DFT results

Q: What does a thermal average over PBEsol's bands (fitted to HSE06's, with spin-orbit coupling) give for Ag2SiSe3 (Cc)?
A: The conductivity effective mass of electrons is 0.23 m_0.

Q: What does a thermal average over PBEsol's bands (fitted to HSE06's) give for LiPN2 (I-42d)?
A: The conductivity effective mass of electrons is 0.44 m_0.

Q: What does a thermal average over PBEsol's bands (fitted to HSE06's) give for K2NaAlAs2 (Ibam)?
A: The conductivity effective mass of electrons is 0.19 m_0.

Q: What does a thermal average over PBEsol's bands (fitted to HSE06's, with spin-orbit coupling) give for Ag2BeSnS4 (I-42m)?
A: The conductivity effective mass of electrons is 0.25 m_0.

Q: What does a thermal average over PBEsol's bands (fitted to HSE06's, with spin-orbit coupling) give for CuPN2 (I-42d)?
A: The conductivity effective mass of electrons is 0.39 m_0.